Cl2 Si1 Tb2 [P-3m1, #164], vacancy on the Tb sublattice by r2SCAN+rVV10 with HSE06 band edges (remark: 4f levels left out) => charge-state transition level (3+/2+) referenced to the VBM 0.02 eV, charge-state transition level (3+/2+) under the CBM 0.17 eV, charge-state transition level (2+/+) referenced to the VBM 0.16 eV, charge-state transition level (2+/+) under the CBM 0.03 eV, charge-state transition level (+/0) referenced to the VBM 0.18 eV, charge-state transition level (+/0) under the CBM 0.01 eV
anhydrite (CaSO4) [Cmcm], (010) surface, ending in 2 O over CaS, from the bulk band edges by r2SCAN => ionization energy 7.7 eV
half-Heusler VFeSb, (100) surface, top layer a half layer of Fe, then VSb by r2SCAN => surface energy 1.5 J/m2
Ba3 N2 O1 Zn1 [P4/mmm, #123], La-on-Ba substitution, Wyckoff position 2h (0.5, 0.5, 0.28) by HSE06 (remark: further charges may be stable) => charge-state transition level (+/0) referenced to the VBM 1.29 eV, charge-state transition level (+/0) under the CBM 0.00 eV
grossite (CA2), Si-on-Al substitution, 8f position, fractional coordinates 0.16, 0.09, 0.8, synthesis conditions most favouring the defect by r2SCAN with HSE06 band edges (remark: further charges may be stable) => energy of formation for net charge +1 with the electron chemical potential at the VBM -3.38 eV, energy of formation for net charge -1 with the electron chemical potential at the VBM 7.93 eV
BaSrZnAs2 [Cmc21], (100) surface, ending in BaSrZnAs2 over BaSrZnAs2 by r2SCAN+rVV10 => outward relaxation of surface Sr atoms relative to the slab center -0.21 Å, outward relaxation of surface As atoms relative to the slab center 0.03 Å, outward relaxation of surface Ba atoms relative to the slab center 0.05 Å, outward relaxation of surface Zn atoms relative to the slab center -0.14 Å
Ba3 O4 Zn1 [R-3c, #167], (10-11) surface, top layer a half layer of BaZnO, then Ba by r2SCAN => surface energy 0.8 J/m2
Ca4 Ge1 Se5 [I4, #79], (110) surface, top layer CaSe, then CaSe, CaSe and CaSe, from the bulk band edges by r2SCAN+rVV10 => electron affinity χ 2.3 eV
ordered Hg₀.₅Zn₀.₅Se [I-42d, #122], Li-on-Zn substitution by DD-RSH-CAM (remark: further charges may be stable) => charge-state transition level (+/-) referenced to the VBM 0.24 eV, charge-state transition level (+/-) under the CBM 1.12 eV
wurtzite gallium(III) nitride, complex formed by an In-on-Ga substitution and interstitial Li by r2SCAN => E_bind (positive means attraction) for In_Ga⁰ + Liᵢ⁺ → (In_Ga–Liᵢ)⁺ 0.07 eV
La1 O9 Ta3 [Pnma, #62], Mg-on-La substitution, in the growth limit that most favours this defect by r2SCAN with HSE06 band edges (remark: further charges may be stable) => defect formation energy E^f for a mid-gap Fermi level 1.56 eV
Mg4 O9 Sb2 [P-3c1, #165], Fe-on-Mg substitution, Wyckoff 4d, x = 1/3, y = 2/3, z = 0.31 by HSE06 => charge-state transition level (2+/+) referenced to the VBM 0.02 eV, charge-state transition level (2+/+) under the CBM 4.81 eV, charge-state transition level (+/0) referenced to the VBM 3.02 eV, charge-state transition level (+/0) under the CBM 1.81 eV
RhAs3 [Im-3], (110) surface, ending in half a plane of As over 2 As by r2SCAN => average surface energy 1.26 J/m2, mean tensile surface stress averaged over in-plane directions 0.3 N/m
Cd1 Mg5 S6 [C2/m, #12], (131) surface, top layer Cd1 Mg5 S6, then Cd1 Mg5 S6 by r2SCAN => onset of empty surface states below the bulk CB edge 0.17 eV, mean tensile surface stress (τ11 + τ22)/2 1.7 N/m
Ba4 Na1 O12 Sb3 [Im-3m, #229], N-on-O substitution, 12d site (0.25, 0, 0.5), growth conditions most favorable to the defect by r2SCAN with HSE06 band edges => defect formation energy E^f for a mid-gap Fermi level 3.33 eV
B2 Nb2 Os1 [P4/mnc, #128], neutral vacancy on the Os sublattice, under osmium-rich conditions by r2SCAN => E_f 1.8 eV